First-principles data

K2AgIn3F12 (R-3m) by DFT-r2SCAN → density of states effective mass for electrons 0.60 mₑ, conduction-band effective DOS at 300 K 1.2e+19 per cm³, E_CB2 − E_CB1 3.06 eV, DOS effective mass m*_DOS (holes) 33 mₑ, hole effective density of states (Nv) at 300 K 4.7e+21 per cm³, valence-band separation Ev1 − Ev2 0.00 eV
Au5In4Ge (P1) by DFT-r2SCAN → bulk modulus 75 GPa
MgIn3Ga2 (C2/m) by DFT-r2SCAN → In 5s electron count per atom (filled states) 1.3, occupied In 5s band center relative to the Fermi level -4.74 eV, In 5p electron count per atom (filled states) 1.8, occupied In 5p band center relative to the Fermi level -3.40 eV, Ga 4s electron count per atom (filled states) 1.2, occupied Ga 4s band center relative to the Fermi level -6.13 eV
C7H8ClNO (P21/c) by r²SCAN+rVV10 shifted to the HSE06 gap → E_onset (direct absorption, α = 1/μm) 3.52 eV, theoretical absorption onset energy minus bandgap 0.06 eV, E_onset (direct absorption, α = 10/μm) 3.70 eV, direct absorption coefficient at 589 nm 0.00 per μm, ideal solar cell efficiency for a 0.5 μm thick absorber with direct absorption only 1.2 %
Si2SeS3 (Cm) by r²SCAN+rVV10 → electron effective mass m* 0.90 mₑ
MgIn8 (I4/mmm) by DFT-r2SCAN → In 5s electron count per atom (filled states) 1.3, occupied In 5s band center relative to the Fermi level -4.62 eV, In 5p electron count per atom (filled states) 1.8, occupied In 5p band center relative to the Fermi level -3.58 eV
InAlCrF6 (C2) by r²SCAN+U → volume 16.0 Å³ per atom
NaSc(SO4)2 (C2/m) by DFT-r2SCAN → first-order pressure coefficient of the electronic gap -6.4 meV/GPa, theoretical hydrostatic deformation potential of the gap (dE_g/dlnV) 0.18 eV, theoretical V(∂Eg^dir/∂V) 0.18 eV, hydrostatic bulk modulus 28.0 GPa